First-principles data

According to LDA, a neutral S antisite on the Se site (S_Se) (site 1 of 4) in Hf2TiS2Se4 [P3m1, trigonal] (cell size N_atoms = 36) has a calculated energy gap between occupied and unoccupied states of 0.035 eV.
At the PBEsol level, a neutral vacancy on the As sublattice (V_As) (site 1 of 7) in In3Al5PAs7 [R3m, rhombohedral] (cell size N_atoms = 48) (remark: doubtful: it relaxed to a cell whose proportions differ from the given one's by over 8%) shows a calculated energy gap between occupied and unoccupied states of 0.000 eV.
According to r2SCAN, Sn substituting for C in Si4CGe3 [Pmm2] (1 in 4) has a calculated energy gap between occupied and unoccupied states of 0.150 eV.
According to r²SCANh, Sr4NiO6 [R-3c, rhombohedral] has a calculated energy gap between occupied and unoccupied states of 2.530 eV.
At the r2SCAN level, vanadium at the Pb position (site 1 of 2) in red lead [Pbam, orthorhombic] (on 1 of 12 sublattice sites) shows a calculated energy gap between occupied and unoccupied states of 0.000 eV and a calculated widest gap in the density of states around EF of 0.278 eV. As measured, undoped Pb3O4 (P42/mbc) has a band gap of 2.1 eV (diffuse reflectance spectroscopy).
At the HSE06 level, Ba3Tm2O5Cl2 [I4/mmm] shows a calculated energy gap between occupied and unoccupied states of 5.079 eV and a maximum spin magnetic moment on a single atom of 1.947 μB.
At the PBEsol level, a neutral vacancy on the In sublattice (V_In) in ZnInNO [Pca2_1, orthorhombic] (cell size N_atoms = 32) shows a calculated energy gap between occupied and unoccupied states of 0.072 eV.
According to r2SCAN, Pb at the In position (Pb_In) (6-fold site) in CsIn3 [F222, orthorhombic] (on 1 of 18 sublattice sites) has a calculated energy gap between occupied and unoccupied states of 0.000 eV.
At the PBEsol level, a neutral vacancy on the O sublattice (V_O) (next to 1 Al, 1 Ga and 2 Ni) in NiGaAlO4 [Imma, orthorhombic] (cell size N_atoms = 28) (remark: not the ground state; doubtful: the moment doesn't fit the electron count, so bands are partly filled on this k-mesh) shows a calculated energy gap between occupied and unoccupied states of 0.000 eV.
At the HSE06 level, N at the O position (N_O) (site 1 of 3) in magnesium oxide [Ibam, orthorhombic] (on 1 of 24 sublattice sites) shows a calculated energy gap between occupied and unoccupied states of 2.554 eV, a total spin moment ms of the cell of 1 μB and a maximum spin magnetic moment on a single atom of 0.536 μB.
According to PBEsol, Ag at the Mn position (Ag_Mn) (next to 4 Co and 4 Mn) in Mn2CoAl [F-43m, cubic] (on 1 of 16 sublattice sites) (remark: doubtful: the moment doesn't fit the electron count, so bands are partly filled on this k-mesh) has a calculated energy gap between occupied and unoccupied states of 0.000 eV.
According to r2SCAN, Si at the Sb position (Si_Sb) in a sheet of SbSe2 (on 1 of 12 sublattice sites) has a calculated energy gap between occupied and unoccupied states of 0.000 eV.
According to vdW-DF-cx, Co at the Mo position (Co_Mo) (site 2 of 2) in alpha-nickel molybdate (on 1 of 4 sublattice sites) (remark: doubtful: the moment doesn't fit the electron count, so bands are partly filled on this k-mesh) has a calculated energy gap between occupied and unoccupied states of 0.000 eV.
According to BLYP, Ag at the Nb position (Ag_Nb) in Nb3Al2C [P4_132, cubic] (on 1 of 12 sublattice sites) has a calculated energy gap between occupied and unoccupied states of 0.000 eV.
According to r2SCAN, Li at the Pd position (Li_Pd) in L12 Pd3Sn [Pm-3m, cubic] (on 1 of 24 sublattice sites) has a calculated energy gap between occupied and unoccupied states of 0.000 eV.
At the HSE06 level, a neutral vacancy on the Ti sublattice (V_Ti) in Lu2TiO5 [C2/c, monoclinic] (cell size N_atoms = 32) (remark: doubtful: the run may have ended in a false, metastable or unconverged electronic or spin state) shows a calculated energy gap between occupied and unoccupied states of 0.000 eV.
At the WC level, a sheet of Hf4ZrS8Te2 shows a calculated energy gap between occupied and unoccupied states of 0.126 eV.
At the optB88-vdW level, Br substituting for Te (next to 4 Te and 2 Zr) in ZrTe5 [Cmcm] (1 in 30) shows a calculated energy gap between occupied and unoccupied states of 0.000 eV.
According to AM05, Bi at the Te position (Bi_Te) in zinc blende mercury telluride (on 1 of 16 sublattice sites) has a calculated energy gap between occupied and unoccupied states of 0.000 eV.
According to r²SCAN+D3(BJ), MgSn7O8 [I4mm] has a calculated energy gap between occupied and unoccupied states of 0.037 eV.
According to PBEsol, a neutral Sb-on-In antisite (site 1 of 4) in In4Ga2AsSb5 [P3m1] (36-atom cell) has a calculated energy gap between occupied and unoccupied states of 0.000 eV.
According to LDA, a neutral vacancy on the Sb sublattice (V_Sb) (next to 4 Ga) in ordered Ga0.8Al0.2Sb [I-4, tetragonal] (cell size N_atoms = 30) has a calculated energy gap between occupied and unoccupied states of 0.000 eV.
At the SCAN+rVV10 level, a neutral Al antisite on the Sb site (Al_Sb) (site 3 of 4) in In2AlAsSb2 [P3m1, trigonal] (cell size N_atoms = 36) shows a calculated energy gap between occupied and unoccupied states of 0.000 eV.
At the HISS level, SrVP2O8 [C2/m] shows a calculated energy gap between occupied and unoccupied states of 4.001 eV and a maximum spin magnetic moment on a single atom of 0.853 μB.